Calculations on a (100) film of Ag4Zn5 (about 8 Å thick ({110} on the underlying cubic axes), with Mg for the outermost Ag) with r²SCAN yield a work function φ of 3.70 eV.
With GGA-PBEsol, we obtain for a silicon atom occupying an antimony lattice site (Si_Sb) (next to 4 Sb and 6 Zr) in tetragonal Sb4Zr3 in No. 139 (12.5% Si-doped) an electronic density of states near the Fermi level (within about 0.4 eV) of 0.488 states/eV per atom.
Calculations on the (10-10) surface of Ti2Co3Ga in P-3m1 (3.5 Å film) with r²SCAN (remark: doubtful) yield a specific surface energy of 2.58 J m-2.
Calculations on tetragonal GaNi2Ti2(101) surface in No. 127 (9.6 Å thick) with MACE-MPA-0 (machine-learned potential) yield a specific surface energy of 1.89 J m-2.
With SevenNet-0 (machine-learned potential), we obtain for tetragonal ordered La2Ni3PtSi0.5Ge3.5 in No. 121 a cell volume per atom of 17.8 A^3/atom.
Calculations on monoclinic CuLaPdSn2(010) surface in No. 11 (6.7 Å thick) with GGA-PBEsol yield a work function φ of 4.02 eV.
Calculations on orthorhombic Ag6Al6La2Y in No. 69 with HSE yield a calculated energy band gap of 0.00 eV.
Calculations on monoclinic thallium(I) hexafluoroantimonate(100) surface in No. 12 (15.3 Å thick) with GGA-PBEsol yield an average nearest-neighbor distance of 2.016 Å, a film thickness measured between the outermost atomic centers of 15.11 Å and a closest atom–atom distance of 1.879 Å.
Calculations on a neutral fluorine vacancy (Vac_F) in cubic vanadium trifluoride in No. 221 (supercell of 32 atoms) with GGA-PBEsol yield an electronic density of states near the Fermi level (within about 0.4 eV) of 0.610 states/eV per atom, a near-EF spin polarization of 99.99 %, a net spin magnetic moment per cell of 17 μB and a largest atomic spin magnetic moment of 1.802 μB.
With r²SCAN, we obtain for Pb substituting for In in InGa2As3 in P1 (1 in 6) (remark: doubtful) a substitutional energy of 1.36 eV.
With rev-vdW-DF2, we obtain for the (100) surface of CdZn2S3 in Imm2 (5.8 Å film) a calculated direct band gap of 2.024 eV.
With r²SCAN, we obtain for monoclinic CSi2Sn3 in No. 8 a heat of formation of 0.45 eV atom⁻¹.